crystal  symmetry  case  functional  result  measured
Ga2SiS5  I-42d  -  r2SCAN+rVV10  density 3.22 g/cm³; energy above competing phases 18 meV/atom; cohesive energy 4.06 eV/atom  -
TlIn3S5  C2/m  -  r2SCAN  density 5.38 g/cm³; energy above competing phases -7 meV/atom; cohesive energy 3.42 eV/atom  -
orthorhombic Ca2Si  -  -  r2SCAN+rVV10  density 2.20 g/cm³; energy above competing phases -44 meV/atom; cohesive energy 3.64 eV/atom  density 2.12 g/cm³ (X-ray density)
FeS  Fmmm  -  r2SCAN  density 3.86 g/cm³; energy above competing phases -41 meV/atom; cohesive energy 4.36 eV/atom  FeS (NiAs type, P63/mmc): cohesive energy 4.14 eV per atom; FeS (phase not stated): density 4.84 g/cm³ (293 K)
Ba2Ta4Se3S5  Pm  -  r2SCAN+rVV10  density 7.29 g/cm³; energy above competing phases 29 meV/atom; cohesive energy 5.89 eV/atom  -
SrPdBi2  Pmm2  ISPIN = 1  r2SCAN  density 8.54 g/cm³; cohesive energy 3.22 eV/atom; states at Fermi level 0.495 per eV per atom  -
La2HfTcO7  C2221  -  r2SCAN  density 7.03 g/cm³; energy above competing phases 201 meV/atom; cohesive energy 6.73 eV/atom  -
Sc27WIn6Al20  Pm-3m  -  PBEsol  density 4.18 g/cm³; energy above competing phases 21 meV/atom; states at Fermi level 0.48 per eV per atom  -